DFT results

Task: estimate the PBEsol + SOC + Landauer transport result for the asymmetrical tilt grain boundary Σ3 (55-1)/(117), rotation axis [1-10], in fcc Ir (remark: the same calculation in r2SCAN missed its lab check; may not be converged).
Answer: areal resistance 0.465 fΩ m², mean reflection coefficient for electrons arriving from the (55-1) grain 46.9 %, mean reflection coefficient for electrons arriving from the (117) grain 47.5 % and specific Landauer conductance (per unit area) 1.015 ×10¹⁵ S/m²